PbSnSeTe in P2/m, S_Te defect (next to 2 Pb and 4 Sn), 25% S-doped | vdW-DF3-opt1 | calculated energy of the lowest unoccupied state relative to the highest occupied state: 0.000 eV